First-principles data

At the PBEsol level, La6MoO12 [R-3] (+1.5% biaxial strain in the (10-10) plane, other dimensions held) shows a computed band gap Eg of 2.50 eV.
According to HISS, AgPbSeF [P4/nmm] (ε_biax = -1.5% in the (001) plane, all other strains zero) has a computed band gap Eg of 2.30 eV.
At the WC level, Y4SiGe3 [Cm] shows a computed band gap Eg of 0.00 eV.
According to PBEsol, Sc2InN3 [C2/m] has a computed band gap Eg of 0.81 eV.
At the LDA level, SnSi7 [I-42m] (under 2 GPa pressure) shows a computed band gap Eg of 0.32 eV.
At the LDA level, SrCaO2 [P4/mmm] (using the CaCdO2 cell parameters) shows a computed band gap Eg of 2.57 eV.
At the r2SCAN level, Fr2BaSrF6 [Fm-3m] (under biaxial strain of -2% in the (111) plane) (remark: doubtful: the cell may not be fully relaxed) shows a computed band gap Eg of 6.29 eV.
At the DD-RSH-CAM+SOC level, MgCdZn2Te4 [P-42m] shows a computed band gap Eg of 2.25 eV.
At the HSE06 level, AgInSTe [I2_12_12_1] shows a computed band gap Eg of 1.15 eV.
At the MS-PBEl level, Ge7Si [Cm] shows a computed band gap Eg of 0.52 eV.
At the LAK level, Au2AgSn2 [P3m1] shows a computed band gap Eg of 0.00 eV.
According to HSE06, Ag2ZnSiTe4 [I-42m] has a computed band gap Eg of 0.96 eV.
At the vdW-DF3-opt2 level, SnGe3 [R3m] shows a computed band gap Eg of 0.00 eV.
According to GW (G0W0@r2SCAN), NaAgCdSnO4 [I-4] has a computed band gap Eg of 1.54 eV.
According to DD-RSH-CAM, Mg2ZnO3 [Immm] (under 4 GPa pressure) has a computed band gap Eg of 6.64 eV.
According to r2SCAN, BaP3 [P2_1/c] has a computed band gap Eg of 1.66 eV.
At the HSE06 level, Zn6S5Se [P3m1] shows a computed band gap Eg of 2.78 eV.
At the HSE03 level, Sn3Si2Ge4C3 [Cm] shows a computed band gap Eg of 0.00 eV.
According to HSE06, Ba2CoAgC [P4/mmm] (under 1.5 GPa pressure) has a computed band gap Eg of 0.00 eV.
At the HSE06 level, Cs2NaInF6 [Fm-3m] shows a computed band gap Eg of 7.76 eV.
According to RS-DDH, La2S3 [C2/m] has a computed band gap Eg of 3.42 eV. Experimentally, La2S3 (phase not stated) has a band gap of 2.77 eV.
According to r2SCAN, TiW2RuN4 [P-3m1] has a computed band gap Eg of 0.00 eV.
At the HSE06 level, MoWGe2Si2 [C2/m] shows a computed band gap Eg of 0.00 eV.
According to HSE06+D3(BJ), Cr2S3Se [P3m1] (at 4 GPa) has a computed band gap Eg of 0.50 eV.